Formula  Space group  Case  Theory  Result
Cu2Mo2O5  #10  -  DFT (r2SCAN)  density 5.83 g/cm³; energy above competing phases 79 meV/atom; cohesive energy 5.26 eV/atom; states at Fermi level 0.24 per eV per atom
GdAsO3  #194  -  hybrid DFT (HSE06)  largest atomic moment 6.88 μB; magnetisation 0.00 T; lead of parallel spins over the best other order -2 meV per magnetic atom
FeIn2AlO6  #187  -  derived from the RPA on the spins' coupling (on r2SCAN+U's orbitals)  lead of the best antiparallel order over parallel spins by the RPA 195 meV per magnetic atom
Ba3SrAl2Os2O12  #224  -  DFT (r2SCAN)  bulk modulus 182 GPa
Cr3TeSe2  #166  -  r2SCAN+rVV10  formation energy -0.56 eV per atom
In7GaP8  #216  -  hybrid DFT (HSE06)  calculated band gap with spin-orbit coupling 1.37 eV
Cu9Ge  #11  -  DFT (r2SCAN)  density 9.09 g/cm³; energy above competing phases 5 meV/atom; cohesive energy 3.89 eV/atom; states at Fermi level 0.26 per eV per atom
ScGaO2  #166  -  DFT (r2SCAN)  density 4.66 g/cm³; energy above competing phases 249 meV/atom; cohesive energy 5.74 eV/atom; states at Fermi level 0.09 per eV per atom
PtGeF6(111) surface  #225  -  DFT (r2SCAN)  ionization potential 8.03 eV
Ga4Ge3  #12  -  DFT (r2SCAN)  formation energy 0.03 eV per atom
FrRb2As  #225  -  DFT (r2SCAN)  shear modulus 7 GPa; Young's modulus 17 GPa
Cr3Fe3Si2B  P-62m  double counting: fixed, bands: r2scan, kelvin: 600  r2SCAN+DMFT at 600 K with a fixed double counting, paramagnetic  paramagnet's gap by DMFT 0.0 eV; lasting local moment by DMFT 0.96 μB; instantaneous local moment by DMFT 2.1 μB
Ba2Fe3CdAs4  #129  -  linear response in PBEsol  electron-phonon coupling λ 0.15
ErCoO3 perovskite(112) surface  -  spin polarization neglected  r2SCAN+rVV10  surface energy 2.13 J/m²
Ca5P3(0001) surface  #193  -  r2SCAN+rVV10  work function 2.61 eV
U3N5  #14  -  DFT (r2SCAN)  largest atomic moment 0.94 μB; lead of parallel spins over the best other order 5 meV per magnetic atom
Sn2O  #5  -  r2SCAN+rVV10  volume 23.4 Å³ per atom
YPd4Ga3  #146  -  DFT (r2SCAN)  net magnetic moment 0.00 μB per atom
MnCr2VTe6  #148  -  r2SCAN with spin-orbit coupling, self-consistent  self-consistent anisotropy constant K in r2SCAN 3.57 MJ/m³; self-consistent anisotropy energy per magnetic atom in r2SCAN 1.426 meV
NiMoO3  #63  -  r2SCAN+U  calculated least direct gap 2.64 eV
MoSi2O6  C2/m  no spin  r2SCAN+rVV10  formation energy -2.63 eV per atom
NiNb2F12  #148  -  r2SCAN+U+rVV10  formation energy -3.15 eV per atom
MoSiO5  #85  -  PET-MAD, harmonic, on a structure that the potential relaxed and DFT didn't  lowest optical phonon at Γ (negative if imaginary) by a learned potential 109 cm⁻¹; highest phonon at Γ without the LO shift by a learned potential 1068 cm⁻¹; lowest phonon among the waves that double the cell (negative if imaginary) by a learned potential 82 cm⁻¹; most imaginary phonon (negative, or 0 if there is none) by a learned potential 0 cm⁻¹; top of the phonon spectrum by a learned potential 1121 cm⁻¹; mean phonon frequency by a learned potential 459 cm⁻¹
TlCu3Ti2Se5  #63  -  DFT (r2SCAN)  shear modulus 29 GPa; Young's modulus 75 GPa